Simulation summary

rMS-RPBEl predicts that Pb at the Sn position (Pb_Sn) (next to 6 Se) in trigonal Sn2TaSSe5 (P3m1) (1-in-8 replacement) has an average DOS within approximately ±0.4 eV of the Fermi level of 0.251 states/eV per atom.

r²SCAN gives cubic NiPdScMg (F-43m) an average DOS within approximately ±0.4 eV of the Fermi level of 0.591 states/eV per atom.

r²SCAN gives a neutral vacancy on the Ru sublattice (V_Ru) (site 1 of 3) in tetragonal PtRu3Y2Si4 (P-4m2) (cell size N_atoms = 30) an average DOS within approximately ±0.4 eV of the Fermi level of 0.435 states/eV per atom.

vdW-DF-cx gives Pb substituting for Sb in a sheet of GeSbTe3 (1 in 8) an average DOS within approximately ±0.4 eV of the Fermi level of 0.552 states/eV per atom.

r²SCAN+SOC predicts that Zn substituting for In in La4InTe3 (I4/mmm) (1 in 4) has an average DOS within approximately ±0.4 eV of the Fermi level of 0.506 states/eV per atom.

LDA gives monoclinic GaAu6Mg5 (C2/m) (remark: doubtful) an average DOS within approximately ±0.4 eV of the Fermi level of 0.318 states/eV per atom.

PBEsol predicts that Ni2BiSbAsP (P21) has an average DOS within approximately ±0.4 eV of the Fermi level of 0.435 states/eV per atom and a formation energy referenced to the P21 phases of Ni2BiSbAs2 and Ni2BiSbP2 of 12.59 meV per atom.

PBEsol predicts that a neutral vacancy on the Au sublattice (V_Au) in cubic CuAuLaCa (F-43m) (cell size N_atoms = 32) has an average DOS within approximately ±0.4 eV of the Fermi level of 0.694 states/eV per atom.

PBEsol gives Hf2TiInC (P2/m) (remark: doubtful: it relaxed to a cell whose proportions differ from the given one's by over 8%) an average DOS within approximately ±0.4 eV of the Fermi level of 0.644 states/eV per atom.

r²SCAN+SOC predicts that As at the Ti position (As_Ti) in tetragonal AgTi2 (I4/mmm) (1-in-18 replacement) has an average DOS within approximately ±0.4 eV of the Fermi level of 0.784 states/eV per atom.

PBEsol predicts that Au at the Pt position (Au_Pt) in L12 AgPt3 (Pm-3m) (1-in-24 replacement) has an average DOS within approximately ±0.4 eV of the Fermi level of 0.866 states/eV per atom.

HSE06 gives Ti at the W position (Ti_W) in orthorhombic W2TaHfSi2 (Fmm2) (with 8.33% titanium) an average DOS within approximately ±0.4 eV of the Fermi level of 0.493 states/eV per atom.